Simulation summary

At the ωB97X-D3(BJ) level, gaseous Nb(SH)4 (name: tetrakis(sulfanyl)niobium) shows a shortest centre–ligand Nb–S bond distance of 2.331 Å, a longest center-to-ligand Nb–S distance of 2.342 Å, a smallest angle between two Nb–S bonds at the same Nb atom of 107 deg and a largest ∠S–Nb–S of 112 deg.